## argutite (GeO₂), at 9 GPa
HSE06@PBE results
calculated bandgap: 3.92 eV
measured: GeO2 (rutile, P42/mnm) at ambient pressure: band gap = 4.68 eV

## Rh-Ag-Cu-Al compound RhAg₂Cu₂Al₅ [Cm], +1.5% shear strain between [001] and [010]
DFT-PBEsol results
calculated bandgap: 0.00 eV

## CdMgAl4O8 [F-43m]
DFT-PBE results
calculated bandgap: 3.50 eV

## YTlBr₄ (yttrium thallium bromide) [Cmmm], +2.25% uniaxial strain along [001], other dimensions held
HSE06@PBE results
calculated bandgap: 4.11 eV

## GaAlN2 [P3m1], P3m1 order with 12% unlike pairs
DFT (LDA) results
calculated bandgap: 2.26 eV

## Ge2Au2Te5 [P-3m1], -1.6% uniaxial strain along [1-100]
rev-vdW-DF2 results
calculated bandgap: 0.00 eV

## WVSn₂S₈ (tungsten vanadium tin sulfide) [C2/m], +1.5% uniaxial strain along [010]
DFT-PBEsol results
calculated bandgap: 0.00 eV

## AgLiTaNbO6 [R3], on the lattice of NaLiTaNbO6
RPBE results
calculated bandgap: 2.22 eV

## TlYS₂ (thallium yttrium sulfide) [R3̄m], on the lattice of TlBiS2
PBE0@PBE results
calculated bandgap: 2.89 eV

## LiBGeO₄ [I4̄]
HSE06@PBE results
calculated bandgap: 6.44 eV

## ScTaO₄ (scandium tantalum oxide) [Cmmm]
DFT (LDA) results
calculated bandgap: 2.48 eV

## SrCl₂ (strontium chloride) [Pnnm], on the lattice of CaCl2
DFT-PBEsol results
calculated bandgap: 5.45 eV
measured: unstrained SrCl2 (Fm-3m): band gap = 7.5 eV